Calculated properties

cubic antiperovskite Mg₃SbN (210) by r2SCAN -> surface energy 1.11 J/m2
La3Os (space group Pnma) by r2SCAN -> volume 31.4 Å³/atom
GaSiAs (space group Cmc21), (100) surface by r²SCAN+rVV10 -> surface energy 0.73 J/m2
PbSn₃(PO₄)₄ (space group P2₁) by PBEsol -> bulk modulus 52 GPa
ZrOSe (space group P213) by r²SCAN+rVV10 -> shear modulus 56 GPa, Young's modulus 147 GPa
Na₃O(N₃) (space group P4/mbm) by r²SCAN+rVV10 -> shear modulus 11 GPa, Young's modulus 30 GPa
Ir₄Ga (space group I4/mmm) by PBEsol -> shear modulus 141 GPa, Young's modulus 368 GPa
ThCoGe₂ (space group Immm) by r2SCAN -> shear modulus 63 GPa, Young's modulus 163 GPa